{"formula": "Sn₂S₃Se", "case": "free-standing 2D crystal", "xc": "PBEsol", "formation energy [eV/atom]": -0.42}